Calculated properties

When a neutral missing titanium atom (v_Ti) in 1T-TiS₂ (biaxial ε_∥ = +1.5% on (0001), 27 atoms/cell) is calculated with PBE+D3(BJ) (remark: doubtful: the cell, or its vacuum, may be too small for this result), the average outward displacement of the defect's nearest neighbors is 0.053 Å and the largest displacement magnitude among host-lattice atoms is 0.602 Å.